{"formula": "atomic S adsorbed on α-quartz SiO2(0001) with 9.7 geminal silanols per nm²", "case": "coverage 0.70 per nm², reacted: SOH (with OH from the surface, on Si)", "xc": "ωB97M-V//r2SCAN+rVV10", "remark": "the same calculation in r2SCAN+rVV10 missed its lab check; other products may be lower", "reactive chemisorption energy, gas-phase reference (negative = exothermic) [eV]": -1.01}
{"formula": "SiH4 on the bare Ta-terminated θ-TaN(0001) surface", "case": "coverage 1.12 per nm², reacted: split into SiH3 (on Ta) and H (on Ta), 1 Si-H bond opened", "xc": "rev-vdW-DF2", "remark": "the same calculation in r2SCAN+rVV10 missed its lab check; the surface is metastable, as it has a lower form; other products may be lower", "reactive chemisorption energy, gas-phase reference (negative = exothermic) [eV]": -3.85}